Simulation summary

Calculations on the (310) surface plane of tetragonal Ta5Re2Os8Al5 (I4/m) with DFT (r2SCAN) yield a surface energy per unit area of 3.24 J/m2.